Calculated properties

Calculations on Ag3Sb (space group P-6m2) with PBEsol yield an a-axis length of 3.066 Å, a c lattice constant of 9.438 Å, a ρ_calc of 9.624 g cm⁻³, a mean nearest-neighbour distance of 2.892 Å, a minimum distance from Ag to its nearest neighbors of 2.835 Å and a distance from silver to the furthest atom in its first coordination sphere of 3.068 Å. Experimentally, Ag3Sb (phase not stated) has a density of 9.88 g/cm³. Calculations on CoNi3Si8 (space group R-3m) with PBE yield an a-axis length of 3.826 Å, a c lattice constant of 37.48 Å, a ρ_calc of 4.818 g cm⁻³ and a mean nearest-neighbour distance of 2.322 Å. With LDA, we obtain for Hf2Ti7 (space group Amm2) (under uniaxial strain of +1% in the [100] direction) an a-axis length of 2.877 Å, a b of 13.56 Å, a c lattice constant of 7.878 Å, a ρ_calc of 7.475 g cm⁻³, a mean nearest-neighbour distance of 2.652 Å and a minimum distance from Hf to its nearest neighbors of 2.594 Å. With PBE, we obtain for Li2TiMoO6 (space group P4/mmm) (at p = 20 GPa) an a-axis length of 3.739 Å, a c lattice constant of 7.486 Å, a ρ_calc of 4.025 g cm⁻³, a mean nearest-neighbour distance of 1.938 Å, a minimum distance from Li to its nearest neighbors of 2.257 Å and a distance from lithium to the furthest atom in its first coordination sphere of 2.257 Å. Calculations on YFe3 (space group R-3m) (+0.8% biaxial strain in the (0001) plane) with PBE yield an a-axis length of 5.130 Å, a c lattice constant of 24.14 Å, a ρ_calc of 6.966 g cm⁻³, a mean nearest-neighbour distance of 2.581 Å, a minimum distance from Fe to its nearest neighbors of 2.446 Å and a distance from iron to the furthest atom in its first coordination sphere of 2.574 Å. Measurements on unstrained YFe3 (PuNi3 type, R-3m) find a = 5.133, c = 24.6 Å. With PBEsol, we obtain for HgZn3S2Se2 (space group Amm2) (-1% biaxial strain in the (010) plane) an a-axis length of 3.934 Å, a b of 7.994 Å, a c lattice constant of 11.16 Å, a ρ_calc of 5.855 g cm⁻³, a mean nearest-neighbour distance of 2.380 Å and a minimum distance from Se to its nearest neighbors of 2.422 Å. Calculations on ordered W0.2Mo0.8C (space group Amm2) ((001) plane strained biaxially by -0.8%) with PBEsol yield an a-axis length of 2.788 Å, a b of 14.35 Å, a c lattice constant of 5.034 Å, a ρ_calc of 10.35 g cm⁻³, a mean nearest-neighbour distance of 2.170 Å and a minimum distance from W to its nearest neighbors of 2.168 Å. With PBE, we obtain for hexagonal gadolinia (space group P-3m1) an a-axis length of 3.744 Å, a c lattice constant of 5.961 Å, a ρ_calc of 8.321 g cm⁻³, a mean nearest-neighbour distance of 2.326 Å, a minimum distance from Gd to its nearest neighbors of 2.252 Å and a distance from gadolinium to the furthest atom in its first coordination sphere of 2.621 Å. Experimentally, Gd2O3 (phase not stated) has a density of 7.41 g/cm³ (theoretical density). Calculations on dimanganese phosphide (space group P-62m) (non-spin-polarized) with PBEsol yield an a-axis length of 5.599 Å, a c lattice constant of 3.532 Å, a ρ_calc of 7.319 g cm⁻³ and a mean nearest-neighbour distance of 2.206 Å. When Mn2P (C22 (Fe2P type), P-62m) is measured, a = 6.07, c = 3.45 Å. When Mn2P (Fe2P type, P-62m) is measured, the density is 6.32 g/cm³. Calculations on Ti2V (space group P-6m2) with PBEsol yield an a-axis length of 4.444 Å, a c lattice constant of 2.683 Å, a ρ_calc of 5.307 g cm⁻³ and a mean nearest-neighbour distance of 2.605 Å. Calculations on In4Al2N4AsP (space group Cm) (+1% uniaxial strain along [010]) with r2SCAN yield an a-axis length of 13.19 Å, a b of 3.731 Å, a c lattice constant of 8.742 Å, a ρ_calc of 5.410 g cm⁻³, a mean nearest-neighbour distance of 2.090 Å and a minimum distance from As to its nearest neighbors of 2.366 Å. With rVV10, we obtain for hexagonal GST-147 ((0001) plane strained biaxially by +2%) an a-axis length of 4.465 Å, a c lattice constant of 23.44 Å, a ρ_calc of 5.962 g cm⁻³, a mean nearest-neighbour distance of 3.096 Å, a minimum distance from Ge to its nearest neighbors of 3.083 Å and a distance from germanium to the furthest atom in its first coordination sphere of 3.083 Å. Experimentally, unstrained GeSb4Te7 (hexagonal, P-3m1) has a = 4.21, c = 23.65 Å. Experimentally, unstrained GeSb4Te7 (trigonal, P-3m1) has a density of 6.503 g/cm³ (calculated from lattice parameters).